First-principles data

Formula	Symmetry	Case	Method	Result
tetragonal BaLaTi<sub>2</sub>N<sub>5</sub>	P4/mmm, tetragonal	uniaxial [001] strain of +0.5%	PET-OMat-S (machine-learned potential)	total energy per atom referenced to zero strain 0.199 meV/atom; uniaxial stress σ (positive in tension) 0.842 GPa
In3Ga3PSb5	Pmm2	-1.2% biaxial strain in the (001) plane	PET-MAD-S 1.6 (machine-learned potential)	total energy per atom referenced to zero strain 1.865 meV/atom; average in-plane stress (tensile positive) -1.015 GPa